Simulation summary

[LAK on r2SCAN geometries] a-GaZnO (Ga:Zn = 1:2), Ga atom (bonded to 4 O at 1.79 to 1.89 Å), undefected host, quenched structure no. 5 (remark: such values missed their lab check; a learned potential made the glass; the sign means little, as η is near 1): ⁷¹Ga NMR quadrupolar coupling parameter C_Q = -19.2 MHz
[rev-vdW-DF2] Rh(Me-amd)(CO)2 adsorbed on Rh(111) precovered with 1.9 Me-amd per nm², 1.57 nm² cell, Me-amd: N,N'-dimethylacetamidinate (remark: this method missed its lab check on clean surfaces; a ligand is bound by another atom than usual; it binds differently on the clean surface): ΔΔE_ads vs. clean surface (positive = weaker binding) = 0.20 eV
[r2SCAN+rVV10] hydroxylated α-Al2O3(0001) surface bearing 15.3 bridging OH per nm², reaction O-H* + O-In(OH)2* → (O)2In(OH)* + H2O (condensation; following O-H* + InMe3 → O-InMe2* + CH4 and then O-InMe2* + H2O → O-InMe(OH)* + CH4 and then O-InMe(OH)* + H2O → O-In(OH)2* + CH4; the grafted In is bonded to one O and two OH of the surface), calculated in a cell of 1.37 square nanometers: ΔZPE‡ = -0.10 eV, ZPE correction to the reaction energy, to the separated products = -0.10 eV
[HSE06-D3(BJ)//r2SCAN+rVV10] amorphous SiO2 surface with 4.1 OH groups per square nanometer, reaction O-H* + SiH3(NsBu2) → O-SiH3* + HNsBu2 (first ligand exchange; NsBu2 = di-sec-butylamido), calculated in a cell of 1.45 square nanometers (remark: not checked against measurements; one patch of a glass that a learned potential made): reactant adsorption energy (negative if bound) = -1.12 eV, ΔE_rxn (separated reactants → separated products) = -0.70 eV, reaction energy from separated reactants to separated products at the most favorable site found = -0.86 eV, reaction energy from isolated reactants to adsorbed products (before desorption) = -1.47 eV, desorption energy of the gas-phase product = 0.77 eV
[DFT (r2SCAN)] a-InGaO (In:Ga = 3:1), O atom (bonded to 2 In and 1 Ga; 3.34 Å from the defect) at an O vacancy holding one H (charge +1; as H on metal; the missing O was bonded to 3 In and 1 Ga; nearest metals In at 2.1 Å, In at 2.1 Å, Ga at 2.4 Å, In at 2.6 Å and In at 3.6 Å) (remark: not checked against measurements; a learned potential made the glass; without the cell's charged background, about 0.2 eV higher per unit of positive charge; with the core hole its sign may differ): initial-state ΔBE(O 1s) vs. the O mean in the defect-free film = -0.26 eV, initial-state contribution to the O 1s binding energy shift, referenced to the same atom with no defect present = -0.09 eV
[rev-vdW-DF2//r2SCAN+rVV10] fluorinated m-HfO2(-111) with 18.3 F/nm², ligand transfer F* + HBr → Br* + HF, which hands Br to a top Hf atom (originally bonded to 5 F and 3 O), simulation cell with a 1.31 nm² cross-section parallel to the surface (remark: r2SCAN+rVV10 missed its lab check on barriers; a higher saddle may lie on the way; a lower path may exist; a surface atom is also pulled from its site; the saddle covers only part of the step; the starting site has a lower form; the surface is metastable, as it has a lower form): ΔE‡ relative to the adsorbed state = 0.72 eV, ΔETS (relative to the separated reactants) = 0.46 eV
[DFT (r2SCAN)] amorphous In-Ga-Zn-O (In:Ga:Zn = 1:1:2), Zn atom (neighbours O at 1.87, 1.87 and 1.92 Å; nearest metal Zn at 2.83 Å; 2.45 Å from the defect) at an O vacancy (charge +2; the missing O was bonded to 2 In, 1 Ga and 1 Zn; nearest metals In at 2.3 Å, Zn at 2.5 Å, Ga at 2.8 Å, In at 2.8 Å and Ga at 3.0 Å) (remark: such values missed their lab check; a learned potential made the glass): C_Q(⁶⁷Zn) = 59.4 MHz, η (EFG) = 0.10
[DFT-PBEsol] Si(100)-(2×1)-H phase with all dimers doubly occupied as H–Si–Si–H, band of the antisymmetric B-H stretch of BH2 bonded to B (one mode per cell) at the reacting site after the step Si-H* + B2H6 → Si-B2H5* + H2, cell covering 1.2 square nanometres (remark: the product may have lower forms): d_avg of the bonds involved in the stretching mode = 1.202 Å
[DFT (r2SCAN)] amorphous In-Ga-Zn oxide (In:Ga:Zn = 3:1:1), O atom (bonded to 2 In and 1 Ga; 3.39 Å from the defect) at an O vacancy holding two H (charge 0; as two H on metals; the missing O was bonded to 4 In; nearest metals In at 2.1 Å, In at 2.2 Å, In at 2.4 Å, In at 2.6 Å and In at 3.8 Å) (remark: not checked against measurements; a learned potential made the glass; the structure isn't a minimum in HSE06; with the core hole its sign may differ): initial-state ΔBE(O 1s) vs. the O mean in the defect-free film = 0.15 eV, initial-state contribution to the O 1s binding energy shift, referenced to the same atom with no defect present = 0.00 eV
[PBEsol on r2SCAN+rVV10 geometries] a shorted capacitor of polar (Pca21) Hf0.5Zr0.5O2 (001) between Ti-ended TiN(111) electrodes, 8 cation planes thick, ordered alloy, rock-salt TiN strained to fit the film, abrupt single-domain model, polarization counted from cubic fluorite, with Pt in place of the metal of the electrode's first plane at its top interface, at the bottom electrode (remark: the same calculation in r2SCAN+rVV10 missed its lab check; an electrode reconstructed; includes any change in the interface's bonding): electron barrier change ΔΦn upon polarization switching (away from the electrode minus toward it) = 0.50 eV
[r2SCAN+rVV10] a-GeO2, reaction Ge-O + HBr → Ge-Br + H-O of one molecule with one Ge-O bond, at a typical Ge–O–Ge linkage of 127°, breaking bond 1.74 Å, target Ge bonded to 4 O, leaving O to 2 Ge (remark: barely checked against measurements; a learned potential made the glass; probably about 0.2 eV too low, to judge by coupled cluster on molecules; the attacked bond doesn't fully break; a higher saddle may lie on the way): transition-state energy relative to the gas-phase molecule and pristine glass = 0.61 eV, activation energy Ea from the lowest-energy pre-reaction state at the bond = 1.08 eV
[DFT (r2SCAN)] PdSi (#62), structure type MnP, lattice parameters b < a < c, [010] tensile test under uniaxial stress conditions (remark: past the first instability in r2SCAN): transverse strain along [100] at 15% tensile strain = -3.1 %, transverse strain along [100] at 17.5% tensile strain = -3.3 %, transverse strain along [100] at 20% tensile strain = -3.5 %, transverse strain along [100] at 21.2% tensile strain = -3.6 %, transverse strain along [100] at 22.5% tensile strain = -3.7 %
[DFT-PBEsol] ferroelectric orthorhombic HfO2 (space group Pca21) with 1.56% of the anion sites occupied by N and 1.56% by F, uniform switching with interconversion of polar and spacer layers, Hf32O62NF supercell, no external stress (remark: not checked against measurements; another path to the same state is lower): polarization reversal barrier = 99.9 meV per formula unit
[LAK on r2SCAN geometries] C2/m β-Ga2O3 with 1.67% Ce substitution on the Ga sublattice (6.3×10²⁰ dopants/cm³), ordered neutral dopants, site CN = 6 (O neighbors), undoped-host lattice (r2SCAN), w/o SOC (remark: not checked against measurements; dopant states pin the Fermi level, so the carrier count is an estimate): mean energy of the minority-spin Ce f level in the conduction band (above the valence band edge) = 5.97 eV, bottom of the minority-spin Ce f level in the conduction band (above the valence band edge) = 5.71 eV, top of the minority-spin Ce f level in the conduction band (above the valence band edge) = 6.44 eV, filling of the minority-spin Ce f level in the conduction band = 0.0 %, share on Ce of the minority-spin Ce f level in the conduction band = 78 %
[hybrid DFT (HSE06)] In4AsP3 (#215), Ar_i, ordered structure, atoms exchanged with the bulk elements (remark: a lower state may be missing; not checked against measurements): ΔHf (EF = E_VBM + Eg/2) = 3.91 eV, energetically most favorable charge state, Fermi level halfway between VBM and CBM = 0.00 e, formation energy at the VBM for charge state +2 = 3.33 eV, formation energy at the VBM for charge state 0 = 3.91 eV
[ωB97M-V/SMD//B3LYP-D4] the aqueous cleavage of the Si-Si bond of Si(OH)F-Si on an edge of a ten-atom cage cut from silicon and capped with H, as on a (100) face (a cluster model of silicon) by water (helped by NH3), 3 further explicit waters, etchant at 1 mol/L, associative path (remark: this method missed its lab check): electronic energy of the post-reactive complex measured from the reactants at infinite separation = -143.3 kJ/mol
[DFT (r2SCAN)] CaF2 (Fm-3m), K migration by the interstitial mechanism, path: the lowest for long-range travel, charge +1 (remark: not checked against measurements): activation energy for migration under hydrostatic strain, volume change -1.5% = 2.308 eV, activation energy for migration under hydrostatic strain, volume change +1.5% = 2.188 eV, activation energy for migration in the most favorable orientation, (001) biaxial strain of -2% = 2.297 eV, migration energy at -1% strain under uniaxial stress along [110], most favorable orientation = 2.195 eV, migration energy at +1% strain under uniaxial stress along [110], most favorable orientation = 2.171 eV
[DFT (r2SCAN)] S/Mo(110) at a coverage of 1.2 atoms/nm², recoil ejection of S from the surface, momentum imparted along the outward normal to the topmost atom, S, held to the surface by 4 S-Mo bonds, 0.84 nm² surface cell at 0 K (remark: this method missed its lab check on differences between elements' cohesive energies): unrelaxed binding energy of S (cost of removal as a neutral atom, all atoms fixed) = 6.33 eV
[rev-vdW-DF2] bare Al(111), band of the C-O stretch of CO bonded to Mo (the higher in wavenumber of 2 such; one mode per cell) at the reacting site after the step Mo(CO)6 → Mo(CO)5* + CO*, 1.1 nm² cell (remark: such values missed their lab check in r2SCAN+rVV10; the product may have lower forms): harmonic frequency = 2042 cm-1
[DFT (r2SCAN)] cubic Y2O3, H_i-V_O associate, charge +1, C1 symmetry, local vibrational mode: the 2nd highest of 3 (remark: the H fills the vacancy): fractional contribution of the defect's hydrogen atom to the kinetic energy of the mode = 0.95, displacement angle θ relative to ⟨110⟩ (defect H) = 22 deg
[hybrid DFT (HSE06)] O vacancy with added N near the interface of orthorhombic HfO2(100) on amorphous SiO2, at a depth of 0.3 Å in orthorhombic HfO2, measured from interface 1 (remark: one site in one model): net magnetic moment (spin only) in charge state -1 = 0.00 μ_B, closest-neighbor bond length of the N atom, to Si, charge state -1 = 1.624 Å, IAO charge on the nitrogen atom (q = -1) = -1.02 e
[HSE06 on r2SCAN geometries] C-doped AlAs (F-43m, 6.25% of As sites substituted, 1.4×10²¹ cm⁻³), periodic dopants in charge state q = 0, undoped lattice parameters from r2SCAN, w/o SOC (remark: this method missed its lab check): calculated band-gap change ΔEg for jellium hole doping of the pure host to the same carrier concentration = 0.020 eV, hole optical effective mass (undoped host, same hole concentration, jellium background) = 0.554 mₑ, unscreened intraband plasma energy ħω_p of the undoped host cell charged with an equal number of holes in jellium = 1.84 eV
[harmonic transition-state theory on optB88-vdW//rev-vdW-DF2] reaction Ru(C6H6)(chd)* → Ru(C6H6)* + chd* on Al-terminated RuAl(100) precovered with 1.9 CH3CH(CH2)CH3 per nm², 1.61 nm² cell, chd: 1,3-cyclohexadiene (remark: the same calculation in rev-vdW-DF2 missed its lab check on clean surfaces' barriers; no saddle, and the path may rise further; may be too fast, as any rise to the separated fragments isn't counted): log10(kf/s⁻¹) at 200 °C = -16.7, log10(kf/s⁻¹) at 300 °C = -11.6, log10(kf/s⁻¹) at 400 °C = -8.0, log10 of the reactive sticking probability at 300 °C, assuming no blocking by the layer = -21.2
[HISS] wurtzite GaN (#186), In_Ga-Fe_Ga associate, total magnetic moment 4 μB for q = +1 and 5 μB for q = 0 (remark: this method missed its lab check): (0/+1) donor level above the valence band = 0.02 eV, donor ionization energy (0/+1) = 4.04 eV